hexagonal Au2InGa2 in P6_3/mmc, no. 194 was studied in r²SCAN, where its shear modulus equals 23 GPa and its Young's modulus equals 63 GPa.
CaAu6Bi2 in P3m1 was studied in r²SCAN, where its shear modulus equals 23 GPa and its Young's modulus equals 65 GPa.
rhombohedral Nb3Mo3AlSn in R3, no. 146 was studied in r²SCAN, where its shear modulus equals 94 GPa and its Young's modulus equals 244 GPa.
Within r2SCAN+rVV10, tetragonal ordered Mg0.25Cd0.5Zn0.25S in I-4, no. 82 is found to have a shear modulus of 21 GPa and a Young's modulus of 57 GPa.
tetragonal MnPd2Ag in I4/mmm, no. 139 was studied in r²SCAN, where its shear modulus equals 46 GPa and its Young's modulus equals 124 GPa.
cubic Ti7NbN8 in Fm-3m, no. 225 was studied in r²SCAN, where its shear modulus equals 197 GPa and its Young's modulus equals 485 GPa.
tetragonal Ga2GeS in I-42d, no. 122 was studied in r²SCAN, where its shear modulus equals 38 GPa and its Young's modulus equals 96 GPa.
Within r²SCAN, Ga4SnO7 in Pmn21 is found to have a shear modulus of 26 GPa and a Young's modulus of 64 GPa.